Simulation summary

HSE06 ΔSCF on r2SCAN geometries run on amorphous Ga-Zn oxide (Ga:Zn = 2:1), O atom (neighbours Ga at 1.88 Å (which has 4 O), Ga at 1.91 Å (4 O), Ga at 1.91 Å (4 O); 2.65 Å from the defect) at interstitial H (charge -1; as H on metal; nearest metals Zn at 1.7 Å, Zn at 1.7 Å, Ga at 2.5 Å, Ga at 3.1 Å and Ga at 3.3 Å) (remark: not checked against measurements; a learned potential made the glass; usually not the lowest form at this charge; includes a lasting rearrangement of the glass; without the cell's charged background, about 0.2 eV higher per unit of positive charge) finished: O 1s core-level binding energy shift relative to the O average in the defect-free film = 0.59 eV
LAK ΔSCF on r2SCAN geometries run on amorphous In-Ga-Zn oxide (In:Ga:Zn = 1:4:1), O atom (neighbours Zn at 1.92 Å (which has 3 O), In at 1.99 Å (5 O), In at 2.15 Å (6 O); 2.84 Å from the defect) at interstitial H (charge -1; as H on metal; nearest metals Zn at 1.7 Å, Zn at 1.7 Å, Ga at 2.6 Å, Ga at 3.1 Å and In at 3.3 Å) (remark: not checked against measurements; a learned potential made the glass; usually not the lowest form at this charge; without the cell's charged background, about 0.2 eV higher per unit of positive charge) finished: O 1s core-level binding energy shift relative to the O average in the defect-free film = -0.94 eV
r2SCAN ΔSCF run on amorphous In-Ga-Zn oxide (In:Ga:Zn = 1:3:6), O atom (neighbours Zn at 1.95 Å (which has 4 O), Zn at 1.97 Å (4 O), In at 2.14 Å (5 O), In at 2.28 Å (4 O); 3.15 Å from the defect) at an O vacancy (charge 0; the missing O was bonded to 3 In and 1 Zn; nearest metals In at 2.0 Å, Zn at 2.4 Å, In at 2.5 Å, In at 2.5 Å and In at 3.0 Å) (remark: not checked against measurements; a learned potential made the glass; it may ionize in a larger cell) finished: O 1s core-level binding energy shift relative to the O average in the defect-free film = -0.54 eV
r2SCAN ΔSCF on HSE06 geometries run on SiO2 film on the Si(111) substrate, O atom (bonded to 2 Si at 1.63 to 1.66 Å with an angle of 137°; 3.3 Å from the defect's centre; 0.8 Å into the amorphous SiO2 from the interface) at interstitial H (charge 0; spin moment 1 μB; 2.0 Å into the amorphous SiO2 from the interface) in a stack (remark: atoms' shifts narrowly missed their lab check; one small model of the interface; the mean of any spin-split line; a bond of the stack has broken) finished: O 1s BE shift vs. the same atom without the defect = 0.01 eV
r2SCAN ΔSCF on r2SCAN+rVV10 geometries run on hydroxylated m-HfO2(-111) with 2.3 terminal OH, 2.3 bridging OH and 2.3 H2O per nm², O atom (bonded to O and 2 Hf of the surface) of adsorbed atomic O, adsorbed at a surface density of 0.76 × 10¹⁴ per cm² (remark: not checked against measurements; less sure, as electrons probably drifted into a level that the hole pulls down) finished: O 1s XPS peak shift in binding energy, referenced to O with 2 bonded H neighbours in H2O vapour = -2.86 eV, final-state relaxation contribution to the O 1s chemical shift from oxygen bonded to 2 hydrogen atoms in the free H2O molecule = -4.07 eV
r2SCAN ΔSCF run on β-Ga2O3 in C2/m, In on Ga's site next to Mg on Ga's site, charge -1, on the Ga site with 6 O at 1.94 to 2.07 Å, atom: O with 2 Ga at 1.84 to 2.01 Å, 1 Mg at 2.07 Å and 1 In at 2.17 Å, 2.1 Å from the defect (remark: such values missed their lab check) finished: ΔE_B(O 1s) relative to the same site in the perfect lattice = -0.71 eV, O 1s core-level shift with respect to the site-averaged pristine bulk value = -0.61 eV, initial-state term of ΔE_B(O 1s) (defective minus perfect crystal, same site) = -0.87 eV, core-hole screening component of the oxygen 1s XPS chemical shift vs. the same crystallographic site in the defect-free crystal = 0.16 eV
r2SCAN ΔSCF run on amorphous In-Ga-Zn oxide (In:Ga:Zn = 3:2:1), O atom (neighbours Ga at 1.87 Å (which has 4 O), Ga at 1.93 Å (4 O), In at 2.13 Å (6 O); 1.46 Å from the defect) at an O vacancy (charge +2; the missing O was bonded to 1 In and 2 Ga; nearest metals Ga at 1.7 Å, In at 2.4 Å, Ga at 2.9 Å, Ga at 3.0 Å and In at 3.4 Å) (remark: not checked against measurements; a learned potential made the glass; includes a lasting rearrangement of the glass; without the cell's charged background, about 0.2 eV higher per unit of positive charge) finished: O 1s core-level binding energy shift relative to the O average in the defect-free film = 0.76 eV
PBEsol ΔSCF on r2SCAN+rVV10 geometries run on bare Cu(111) surface, O atom (in ClO2W; bonded to W, and to Cu of the surface; one of 2 alike) of reacted WO2Cl2 (split into ClO2W (on Cu) and Cl (on Cu)), adsorbed at a surface density of 1.14 × 10¹⁴ per cm² (remark: not checked against measurements; other products may be lower) finished: O 1s binding energy shift relative to O bonded to W in gas-phase WO2Cl2 (work function of the adsorbate-free surface added) = -2.90 eV
LAK ΔSCF on r2SCAN geometries run on a-In-Ga-O (cation ratio In:Ga = 1:5), O atom (neighbours Ga at 1.90 Å (which has 4 O), Ga at 1.93 Å (4 O), Ga at 1.97 Å (4 O); 1.5 Å from the defect) at an O vacancy (charge +2; the missing O was bonded to 3 Ga; nearest metals Ga at 1.4 Å, Ga at 2.2 Å, Ga at 2.4 Å, Ga at 3.4 Å and Ga at 3.5 Å) (remark: not checked against measurements; a learned potential made the glass; the structure isn't a minimum in HSE06; includes a lasting rearrangement of the glass; without the cell's charged background, about 0.2 eV higher per unit of positive charge) finished: O 1s core-level binding energy shift relative to the O average in the defect-free film = 0.83 eV
r2SCAN ΔSCF run on amorphous In-Ga-Zn-O (In:Ga:Zn = 4:1:1), O atom (neighbours Zn at 1.89 Å (which has 4 O), Zn at 1.96 Å (5 O), In at 1.98 Å (5 O); 2.5 Å from the defect) at an O vacancy with one H 3.7 Å away (charge -1; as H on metal; the missing O was bonded to 4 In; the metals nearest to the vacant site are Ga at 1.7 Å, In at 1.7 Å, In at 1.8 Å, In at 3.2 Å and Zn at 3.6 Å) (remark: not checked against measurements; a learned potential made the glass; it may ionize in a larger cell; metals trap two of the electrons, and in HSE06 such forms are almost never as stable as charge +1; without the cell's charged background, about 0.2 eV higher per unit of positive charge) finished: O 1s core-level binding energy shift relative to the O average in the defect-free film = -0.70 eV
r2SCAN ΔSCF run on α-quartz GeO2 in P3121, F on O's site next to Y on Ge's site, charge 0, atom: O with 1 Ge at 1.71 Å and 1 Y at 2.08 Å, 2.1 Å from the defect (remark: such values missed their lab check) finished: O 1s core-level shift relative to the perfect crystal = -1.57 eV, initial-state contribution to the O 1s core-level shift relative to the perfect crystal = -1.46 eV, ΔE_B(O 1s) due to final-state effects (vs. the pristine host) = -0.11 eV
HSE06 ΔSCF run on amorphous Al2O3 film on amorphous InGaZn4O7, O atom (bonded to 3 Zn at 1.96 to 2.04 Å and 1 In at 2.14 Å; 2.9 Å from the defect's centre; 2.8 Å into the amorphous InGaZn4O7 from the interface) at an O vacancy with added N (charge 0; spin moment 1 μB; 2.2 Å into the amorphous InGaZn4O7 from the interface) in a stack (remark: atoms' shifts narrowly missed their lab check; one small model of the interface; the mean of any spin-split line) finished: E_B − ⟨E_B⟩ for O 1s (average taken inside the amorphous InGaZn4O7 without the defect) = -0.51 eV
HSE06 ΔSCF on r2SCAN+rVV10 geometries run on (2×1)-reconstructed bare diamond(100) surface with unbuckled dimers, O atom (bonded to H and C; donating an H bond to O) of intact adsorbed acetylacetone (enol), adsorbed at a surface density of 0.99 × 10¹⁴ per cm² (remark: not checked against measurements; at best metastable, as a reacted form is lower) finished: O 1s BE shift vs. O bound to H and C in Hacac vapor = -1.28 eV
r2SCAN ΔSCF on r2SCAN+rVV10 geometries run on hydroxylated α-cristobalite SiO2(101) (single silanols, 4.9 OH/nm²), O atom (in H2IO3Si; bonded to O and Si) of the adsorbed product of the step O-SiH2I* + O3 → O-SiHI(OOOH)* (earlier: SiH2I2 binds at O-H and loses I as HI), adsorbed at a surface density of 0.61 × 10¹⁴ per cm² (remark: not checked against measurements; the product may have lower forms) finished: O 1s binding energy shift relative to O bonded to O in gas-phase O3 = -2.80 eV, initial-state term of ΔE_B(O 1s) relative to O bonded to O in gaseous O3 = -1.07 eV, final-state contribution ΔE_final to the O 1s BE shift from O bonded to a neighboring O in gaseous O3 = -1.73 eV
PBEsol ΔSCF on r2SCAN+rVV10 geometries run on hydroxyl-covered hexagonal La2O3(0001) bearing 10.0 OH groups per square nanometer, surface O atom (bonded to 3 La, and to B of the adsorbate; 0.8 Å below the adsorbate-free surface's top heavy atom) beside reacted B2H6 (rearranged), adsorbed at a surface density of 0.83 × 10¹⁴ per cm² (remark: its lab check passed, but had no case like this; one of several forms of this termination; the surface is metastable, as it has a lower form; the substrate's O line converged slowly; other products may be lower; a little less sure, as it converged slowly) finished: O 1s core-level shift with respect to the substrate line = 1.62 eV
HSE06 ΔSCF run on nitrided SiO2 layer on (11-20)-oriented 4H-SiC, O atom (bonded to 2 Si at 1.59 to 1.74 Å with an angle of 128°; 2.2 Å from the defect's centre; 4.0 Å into the amorphous SiO2 from the interface) at interstitial H (charge -1; 3.5 Å into the amorphous SiO2 from the interface) in a stack (remark: atoms' shifts narrowly missed their lab check; one small model of the interface) finished: E_B − ⟨E_B⟩ for O 1s (average taken inside the amorphous SiO2 without the defect) = -2.34 eV
PBEsol ΔSCF on r2SCAN geometries run on wurtzite BeO in P63mc, H_i–F_O pair, charge -2, atom: O with 3 Be at 1.57 to 1.58 Å, 3.7 Å from the defect (remark: such values missed their lab check) finished: O 1s core-level shift relative to the perfect crystal = -2.06 eV
r2SCAN ΔSCF run on a-In-Ga-O (cation ratio In:Ga = 2:1), O atom (neighbours Ga at 1.80 Å (which has 4 O), Ga at 1.85 Å (4 O), In at 2.24 Å (6 O); 1.92 Å from the defect) at an O vacancy (charge +2; the missing O was bonded to 3 Ga; nearest metals Ga at 2.2 Å, Ga at 2.5 Å, Ga at 2.6 Å, Ga at 2.8 Å and Ga at 3.1 Å) (remark: not checked against measurements; a learned potential made the glass; the structure isn't a minimum in HSE06; without the cell's charged background, about 0.2 eV higher per unit of positive charge) finished: O 1s core-level binding energy shift relative to the O average in the defect-free film = 0.59 eV
HSE06 ΔSCF on r2SCAN geometries run on cubic Y2O3 in Ia-3, Zr on Y's site next to a vacancy of Y, charge -2, on the Y site with 6 O at 2.28 Å and the Y site with 6 O at 2.25 to 2.33 Å, atom: O with 3 Y at 2.13 to 2.24 Å, 2.6 Å from the defect (remark: such values missed their lab check) finished: O 1s core-level shift relative to the perfect crystal = -1.32 eV
RPBE ΔSCF on r2SCAN+rVV10 geometries run on bare Ta(110), O atom (bonded to 3 Ta of the surface; one of 3 alike) of reacted O3 (split into 3 × O (on Ta)), coverage 0.81 per nm² (remark: not checked against measurements; other products may be lower) finished: O 1s XPS BE shift (ref. O bonded to O in O3 gas, adsorbate-free surface WF added) = -6.35 eV
HSE06 ΔSCF on r2SCAN geometries run on a-In-Zn-O (cation ratio In:Zn = 5:1), O atom (neighbours In at 2.07 Å (which has 5 O), In at 2.10 Å (5 O), In at 2.12 Å (6 O), Zn at 2.19 Å (4 O)), quenched structure 4, no defects (remark: not checked against measurements; a learned potential made the glass) finished: O 1s core-level binding energy shift relative to the O average in the defect-free film = 0.44 eV
HSE06 ΔSCF run on amorphous Al2O3 film on bixbyite-phase In2O3(001), O atom (bonded to 1 H at 0.98 Å, 1 Fe at 2.18 Å and 2 In at 2.32 to 2.37 Å; bonded to the added H and Fe; 4.5 Å into the bixbyite In2O3 from the interface) at Fe on In's site with added H (charge +1; spin moment 5 μB; 3.8 Å into the bixbyite In2O3 from the interface) in a stack (remark: atoms' shifts narrowly missed their lab check; one small model of the interface; the mean of any spin-split line) finished: core-level O 1s binding-energy shift (relative to the mean line inside the bixbyite In2O3 without the defect) = 1.97 eV
PBEsol ΔSCF on r2SCAN geometries run on m-phase HfO2(010) film between TiN(001) contacts, O atom (bonded to 2 Hf at 2.00 to 2.09 Å and 1 Ti at 2.02 Å; 2.7 Å from the defect's centre; 2.0 Å into the monoclinic HfO2(010) from the electrode's outer plane) at an O vacancy (2.2 Å into the monoclinic HfO2(010) from the electrode's outer plane) in a stack (remark: atoms' shifts narrowly missed their lab check; one small model of the interface; the stack has a lower, rebuilt form; the shift's zero is unsure by a few tenths of an eV) finished: O 1s core-level shift relative to the mean binding energy 3 to 5.5 Å from the metal in defect-free monoclinic HfO2(010) = -0.58 eV, O 1s initial-state BE shift relative to the average for atoms between 3 and 5.5 Å from the metal in pristine monoclinic HfO2(010) = -0.25 eV, total minus initial-state O 1s binding-energy shift, both referenced to the average 3–5.5 Å from the metal in monoclinic HfO2(010) without the defect = -0.33 eV
HSE06 ΔSCF on r2SCAN+rVV10 geometries run on a-Al2O3 with OH coverage of 7.2 nm⁻², O atom (bonded to C and Ti, and to Al of the surface; O-C 1.45 Å, O-Ti 1.95 Å, O-surface Al 1.84 Å) of intact adsorbed Ti(OiPr)4, adsorbed at a surface density of 0.45 × 10¹⁴ per cm² (remark: not checked against measurements; one small patch, and a learned potential made the glass; the surface is metastable, as it has a lower form; a bond of the surface opens) finished: O 1s binding energy shift referenced to the O bonded to C and Ti in gas-phase TTIP = 1.13 eV
LAK ΔSCF on r2SCAN geometries run on W(001)/orthorhombic Hf0.5Zr0.5O2/W(001) stack with 6.0 extra O atoms per nm², O atom (bonded to 2 Hf at 2.12 to 2.23 Å and 2 Zr at 2.20 to 2.33 Å; 3.2 Å from the defect's centre; 4.0 Å into the orthorhombic Hf0.5Zr0.5O2 from the electrode's outer plane that the polarization points towards) at interstitial O (1.9 Å into the orthorhombic Hf0.5Zr0.5O2 from the electrode's outer plane that the polarization points towards) in a stack (remark: atoms' shifts narrowly missed their lab check; one small model of the interface; the stack has a lower, rebuilt form; includes a wider rearrangement of the stack) finished: O 1s BE shift vs. the same atom without the defect = -0.55 eV
PBEsol ΔSCF on HSE06 geometries run on amorphous Al2O3 film on amorphous SiO2, O atom (bonded to 2 Si at 1.61 to 1.62 Å with an angle of 124°; 5.2 Å from the defect's centre; 2.7 Å into the amorphous SiO2 from the interface) at an O vacancy (charge 0; 0.5 Å into the amorphous Al2O3 from the interface) in a stack (remark: atoms' shifts narrowly missed their lab check; one small model of the interface; includes this model's interface dipole) finished: E_B − ⟨E_B⟩ for O 1s (average taken inside the amorphous Al2O3 without the defect) = 0.50 eV, O 1s binding energy shift due to initial-state effects, relative to the line averaged over the interior of the amorphous Al2O3 before the defect is introduced = -0.02 eV, final-state contribution to the O 1s core-level shift relative to the mean line inside defect-free amorphous Al2O3 = 0.52 eV
HSE06 ΔSCF run on amorphous HfO2 film on amorphous InGaZnO4, O atom (bonded to 3 Hf at 1.99 to 2.04 Å; 5.8 Å into the amorphous HfO2 from the interface) in a stack (remark: atoms' shifts narrowly missed their lab check; one small model of the interface) finished: O 1s core-level shift with respect to the mean binding energy in the a-HfO2 interior = 0.19 eV
HSE06 ΔSCF on r2SCAN geometries run on a-In-Ga-O (cation ratio In:Ga = 1:1), O atom (neighbours Ga at 1.87 Å (which has 4 O), Ga at 1.92 Å (5 O), Ga at 2.01 Å (5 O)), quenched structure 7, no defects (remark: not checked against measurements; a learned potential made the glass) finished: O 1s core-level binding energy shift relative to the O average in the defect-free film = 0.47 eV